{"formula": "V₂MoO₈", "sg": "No. 35", "case": "-0.75% [100] uniaxial strain", "xc": "PET-MAD-S 1.6 (machine-learned potential)", "strain energy [meV/atom]": 0.409, "applied uniaxial stress (σ > 0 for tension) [GPa]": -1.290}
{"formula": "PtNi₃Ge₄", "sg": "No. 6", "case": "+1.5% [010] uniaxial strain", "xc": "MACE-MPA-0 (machine-learned potential)", "strain energy [meV/atom]": 0.657, "applied uniaxial stress (σ > 0 for tension) [GPa]": 0.990}
{"formula": "Si₂GeSn", "sg": "No. 10", "case": "(010) in-plane biaxial strain of +1%", "xc": "PET-OMat-S (machine-learned potential)", "strain energy [meV/atom]": 2.018, "average in-plane stress (tensile positive) [GPa]": 1.278}
{"formula": "CdSr₂RhO₅", "sg": "No. 71", "case": "(001) in-plane biaxial strain of -2.25%", "xc": "MACE-MPA-0 (machine-learned potential)", "strain energy [meV/atom]": 9.559, "average in-plane stress (tensile positive) [GPa]": -4.950}
{"formula": "ZrSiO4", "sg": "I41/amd", "case": "-1% biaxial strain in the (110) plane", "xc": "DFT-PBEsol", "strain energy [meV/atom]": 2.252, "average in-plane stress (tensile positive) [GPa]": -3.270}
{"formula": "NbAg2", "sg": "P6/mmm", "case": "+1.12% shear strain between [0001] and [1-100]", "xc": "PET-MAD-S 1.6 (machine-learned potential)", "strain energy [meV/atom]": 0.144, "shear stress σ_s [GPa]": 0.257}
{"formula": "Ca₃SiO", "sg": "No. 74", "case": "+1% [010] uniaxial strain", "xc": "SOGGA", "strain energy [meV/atom]": 0.669, "applied uniaxial stress (σ > 0 for tension) [GPa]": 1.175}
{"formula": "ZrTi₂MoN₄", "sg": "No. 160", "case": "(0001) in-plane biaxial strain of -1%", "xc": "DFT (r2SCAN)", "strain energy [meV/atom]": 3.070, "average in-plane stress (tensile positive) [GPa]": -4.438}
{"formula": "CaF2-type nickel disilicide", "case": "(001) in-plane biaxial strain of +0.75%", "xc": "SevenNet-l3i5 (machine-learned potential)", "strain energy [meV/atom]": 0.296, "average in-plane stress (tensile positive) [GPa]": 0.481}
{"formula": "MgCd4S4Te", "sg": "R3m", "case": "+2.4% uniaxial strain along [0001]", "xc": "r²SCAN+SOC", "strain energy [meV/atom]": 3.085, "applied uniaxial stress (σ > 0 for tension) [GPa]": 1.575}
{"formula": "Ag₃NO₃Se", "sg": "No. 161", "case": "+1.5% [1-100] uniaxial strain", "xc": "DFT (r2SCAN)", "strain energy [meV/atom]": 0.236, "applied uniaxial stress (σ > 0 for tension) [GPa]": 0.412}
{"formula": "BaGe4O9", "sg": "P321", "case": "-1.6% biaxial strain in the (11-20) plane", "xc": "rigid-ion Morse (force field)", "remark": "doubtful: the cell isn't fully relaxed", "strain energy [meV/atom]": 3.195, "average in-plane stress (tensile positive) [GPa]": -2.297}
{"formula": "Sc₄AsSe₃", "sg": "No. 65", "case": "+1.5% [010] uniaxial strain", "xc": "SevenNet-l3i5 (machine-learned potential)", "strain energy [meV/atom]": 1.789, "applied uniaxial stress (σ > 0 for tension) [GPa]": 1.820}
{"formula": "La2PdCuO6", "sg": "R-3", "case": "+3% biaxial strain in the (0001) plane, other dimensions held", "xc": "MACE-MPA-0 (machine-learned potential)", "strain energy [meV/atom]": 23.34, "average in-plane stress (tensile positive) [GPa]": 9.350}
{"formula": "hcp aluminium", "sg": "No. 194", "case": "+1.6% [0001] uniaxial strain, lateral dimensions fixed", "xc": "EAM (force field)", "strain energy [meV/atom]": 1.039, "applied uniaxial stress (σ > 0 for tension) [GPa]": 1.288}
{"formula": "WPd₂Pt", "sg": "No. 139", "case": "(001) in-plane biaxial strain of +4.5%", "xc": "MACE-MPA-0 (machine-learned potential)", "strain energy [meV/atom]": 51.44, "average in-plane stress (tensile positive) [GPa]": 10.24}
{"formula": "MgIn2HfO6", "sg": "R-3", "case": "-1.5% uniaxial strain along [1-100]", "xc": "DFT-PBEsol", "strain energy [meV/atom]": 1.882, "applied uniaxial stress (σ > 0 for tension) [GPa]": -3.095}
{"formula": "SrTiV₂O₈", "sg": "No. 164", "case": "(11-20) in-plane biaxial strain of +3.6%", "xc": "DFT-PBEsol", "strain energy [meV/atom]": 13.18, "average in-plane stress (tensile positive) [GPa]": 4.157}
{"formula": "Pd₁₀InHgSe₂", "sg": "No. 139", "case": "(001) in-plane biaxial strain of +1%", "xc": "PET-MAD-S 1.6 (machine-learned potential)", "strain energy [meV/atom]": 1.268, "average in-plane stress (tensile positive) [GPa]": 1.227}
{"formula": "RbLi2BrCl2", "sg": "Immm", "case": "+0.8% uniaxial strain along [010]", "xc": "DFT-PBEsol", "strain energy [meV/atom]": 0.117, "applied uniaxial stress (σ > 0 for tension) [GPa]": 0.196}
{"formula": "iridium monosilicide (IrSi)", "sg": "No. 14", "case": "(001) in-plane biaxial strain of -2.4%", "xc": "PET-OMat-S (machine-learned potential)", "strain energy [meV/atom]": 15.94, "average in-plane stress (tensile positive) [GPa]": -7.728}
{"formula": "Ba₂PbZr₃O₉", "sg": "No. 5", "case": "(100) plane strained biaxially by +3.6%, remaining dimensions unchanged", "xc": "DFT (r2SCAN)", "strain energy [meV/atom]": 35.60, "average in-plane stress (tensile positive) [GPa]": 9.858}
{"formula": "rhombohedral barium bismuth oxide", "case": "-2% [0001] uniaxial strain", "xc": "SCAN+rVV10", "strain energy [meV/atom]": 2.893, "applied uniaxial stress (σ > 0 for tension) [GPa]": -2.717}
{"formula": "Sn₄Se₃Te", "case": "2D sheet, biaxial in-plane strain ε = +2.25%", "xc": "MACE-MPA-0 (machine-learned potential)", "strain energy [meV/atom]": 6.927, "mean normal membrane stress (tension positive) [N/m]": 0.961}